Simulation summary

Calculations on La2Ni2SiP (P-6m2, #187) with DFT (r2SCAN) yield a computed band gap of 0.0 eV.